Within optB88-vdW//rev-vdW-DF2, the reaction AlH2(MeCp)* → AlH2* + (MeCp)* on Al/Sc-terminated Al3Sc(111) (remark: the same calculation in rev-vdW-DF2 missed its lab check; DFT didn't follow the whole path) is found to have an activation barrier from the adsorbed reactant of 0.23 eV and an energy of the transition state relative to the gas-phase reactant of -1.58 eV.

Within optB88-vdW//rev-vdW-DF2, the reaction Co(EtCp)2* → Co(cyclo[C(CHCH3)CHCHCHCH])(EtCp)* + H* on Si-terminated CoSi2(111) (remark: the same calculation in rev-vdW-DF2 missed its lab check; the barrier may be too low, as DFT didn't follow the whole path) is found to have an activation barrier from the adsorbed reactant of 1.38 eV and an energy of the transition state relative to the gas-phase reactant of -0.57 eV.